DFT results

We ran r²SCAN+rVV10 on Br adsorbed on clean Pt(111), coverage 1.2 nm⁻² (surface area of 0.80 nm² per cell) (remark: r2SCAN+rVV10's magnetism here may be an artefact) and found that its average Bader partial charge on added Br in an fcc hollow with 3-fold Pt coordination is -0.15 e and its average bond distance r(Br–Pt) at the fcc adsorption site (added Br coordinated by 3 Pt) is 2.571 Å. When a boron atom occupying an aluminum lattice site in wurtzite aluminum nitride (charge +1, spin 1/2, about Cs symmetry, nucleus: Al with 4 N at 1.88 to 1.90 Å, 4.62 Å from the atom with the most spin, mean of 2 alike) is calculated with DD-PBE0 on HSE06 geometries, the ²⁷Al nuclear quadrupole coupling constant (NQCC) is 1.36 MHz and the atomic spin population (Voronoi partitioning) is 0.003 electrons. When tricarbonyl(trimethylenemethane)ruthenium adsorbed on a full inhibitor layer of butylamine (bound by BuNH2 → C4H10N* + ½ H2; 2.5 per nm²), less one molecule per cell, on pristine Ru(0001) (lateral cell area 1.57 nm², under 10 Pa of gas) is calculated with transition-state theory on r²SCAN+rVV10 (remark: not checked against measurements; with estimated vibrations), the log10 of the equilibrium fractional coverage by the intact molecule at 250 °C, ignoring reactions is 0.0. We ran DFT-r2SCAN on an O atom (bonded to 1 In, 1 Ga and 2 Zn; 3.21 Å from the defect) at interstitial H (charge -1; as a hydroxyl; nearest metals Zn at 2.6 Å, Zn at 2.7 Å, In at 2.7 Å, In at 2.9 Å and Zn at 3.4 Å) in InGaZnO4 in the amorphous state (remark: not checked against measurements; a learned potential made the glass; it may ionize in a larger cell; metals trap two of the electrons, and in HSE06 such forms are almost never as stable as charge +1; without the cell's charged background, about 0.2 eV higher per unit of positive charge; with the core hole its sign may differ) and found that its initial-state O 1s core-level shift (CLS) from the mean O binding energy in the defect-free film is -0.08 eV and its ΔEB(O 1s, initial state) with respect to the same site in the defect-free cell is 0.01 eV.